First-principles data

| Compound | System | Theory | Remark | Result |
|---|---|---|---|---|
| α-cristobalite SiO2(101) with 2.4 OSiMe3 and 2.4 OH per nm² | surface O atom (bonded to H and Si; 3.3 Å below the surface's top heavy atom; one of 4 alike) | r²SCAN ΔSCF on r²SCAN+rVV10 geometries | its lab check passed, but had no case like this; one of several forms of this termination | O 1s BE (vs. E_vac, one-point calibration to experiment) 537.76 eV; ΔBE(O 1s) vs. the substrate peak 0.49 eV; initial-state contribution to the substrate-referenced oxygen 1s binding-energy shift -0.01 eV; O 1s final-state shift vs. the substrate line 0.50 eV |
| hydroxyl-covered wurtzite-type ZnO(0001) bearing 5.6 bridge-bonded OH groups per square nanometer | surface O atom (bonded to 2 Zn, and to Ga of the adsorbate; 0.2 Å above the adsorbate-free surface's top heavy atom) beside the adsorbed product of the step O-GaEt2* + H2O → O-GaEt(OH)* + C2H6 (earlier: GaEt3 binds at O-H and loses Et as C2H6), coverage 0.92 per nm² | PBEsol ΔSCF on r²SCAN+rVV10 geometries | its lab check passed, but had no case like this; the slab has an unscreened polarization field; the slab's own field lowers the top's lines by roughly 0.2 eV against the substrate's; the product may have lower forms | O 1s XPS binding energy referred to the vacuum level of the surface before adsorption and calibrated to a single measured peak 532.79 eV; ΔBE(O 1s) vs. the substrate peak -0.74 eV |